CCSD(T)//ωB97X-D3(BJ) run on gas-phase dissociative electron attachment e⁻ + GaMe(Me-amd) → Ga(Me-amd)⁻ (rearranged) + CH3, Me-amd: N,N'-dimethylacetamidinato (remark: not checked against measurements) finished: thermodynamic threshold energy at 0 K = 1.50 eV
B2GP-PLYP-D3(BJ)//ωB97X-D3(BJ) run on gas-phase dissociative ionization e⁻ + MoF5(hmds) → MoF4(hmds) + F⁺ + 2 e⁻, hmds: bis(trimethylsilyl)amido (remark: not checked against measurements) finished: thermodynamic threshold energy at 0 K = 20.81 eV
ωB97M-V//ωB97X-D3(BJ) run on the gas-phase dissociative electron attachment e⁻ + NbPhCl4 → NbCl4 + Ph⁻ (remark: not checked against measurements) finished: thermodynamic threshold energy at 0 K = 0.87 eV
CCSD(T)//ωB97X-D3(BJ) run on gas-phase dissociative electron attachment e⁻ + BH(iPr)2 → BH(iPr)⁻ + iPr (remark: not checked against measurements; a ground state's spin is unsure) finished: thermodynamic threshold energy at 0 K = 3.91 eV
PBE0-D3(BJ)//ωB97X-D3(BJ) run on gas-phase dissociative electron attachment e⁻ + PtF(acac) → Pt(acac)⁻ + F, acac: acetylacetonato (remark: not checked against measurements) finished: thermodynamic threshold energy at 0 K = 3.26 eV
PBE0-D3(BJ)//ωB97X-D3(BJ) run on gas-phase dissociative electron attachment e⁻ + SeMe(NHtBu) → SeMe + NHtBu⁻ (remark: not checked against measurements) finished: thermodynamic threshold energy at 0 K = 1.62 eV
PBE0-D3(BJ)//ωB97X-D3(BJ) run on gas-phase dissociative ionization e⁻ + NbF4(OiPr) → NbF4 + OiPr⁺ (rearranged) + 2 e⁻ (remark: not checked against measurements) finished: thermodynamic threshold energy at 0 K = 9.55 eV
PBE0-D3(BJ)//ωB97X-D3(BJ) run on gas-phase dissociative ionization e⁻ + AsH(NEt2)2 → As(NEt2)2 + H⁺ + 2 e⁻ (remark: not checked against measurements) finished: thermodynamic threshold energy at 0 K = 16.35 eV
CCSD(T)//ωB97X-D3(BJ) run on the gas-phase dissociative electron attachment e⁻ + GeF4(PH3) → GeF3(PH3) + F⁻ (remark: not checked against measurements) finished: thermodynamic threshold energy at 0 K = 1.89 eV
CCSD(T)//ωB97X-D3(BJ) run on gas-phase dissociative ionization e⁻ + HNsBu2 → NsBu2 + H⁺ + 2 e⁻, parent molecule: di-sec-butylamine finished: thermodynamic threshold energy at 0 K = 17.52 eV
B2GP-PLYP-D3(BJ)//ωB97X-D3(BJ) run on gas-phase ion-pair formation e⁻ + MnCp(CO)2(NH3) → Mn(CO)2(NH3)⁺ + Cp⁻ + e⁻ (remark: not checked against measurements; spin-contaminated) finished: thermodynamic threshold energy at 0 K = 8.80 eV
CCSD(T)//ωB97X-D3(BJ) run on gas-phase dissociative ionization e⁻ + Ti(NH2)(NMe2) → Ti(NH2) + NMe2⁺ (rearranged) + 2 e⁻ (remark: not checked against measurements; a structure keeps a stray imaginary mode) finished: thermodynamic threshold energy at 0 K = 9.54 eV
ωB97M-V//ωB97X-D3(BJ) run on the gas-phase dissociative electron attachment e⁻ + La(SiMe3)Cl2 → La(SiMe3)Cl + Cl⁻ (remark: not checked against measurements) finished: thermodynamic threshold energy at 0 K = 2.05 eV
CCSD(T)//ωB97X-D3(BJ) run on gas-phase dissociative electron attachment e⁻ + PMe2(OiPr) → PMe(OiPr)⁻ + CH3 (remark: not checked against measurements) finished: thermodynamic threshold energy at 0 K = 2.47 eV
B2GP-PLYP-D3(BJ)//ωB97X-D3(BJ) run on gas-phase ion-pair formation e⁻ + CoEt(CO)4 → Co(CO)4⁻ + C2H5⁺ + e⁻ (remark: not checked against measurements; the double hybrid and the other functionals disagree) finished: thermodynamic threshold energy at 0 K = 4.64 eV
PBE0-D3(BJ)//ωB97X-D3(BJ) run on Cl⁺ + WCl4(py) + 2 e⁻ channel of gas-phase electron-impact ionization of WCl5(py), py: pyridine (remark: not checked against measurements) finished: thermodynamic threshold energy at 0 K = 15.75 eV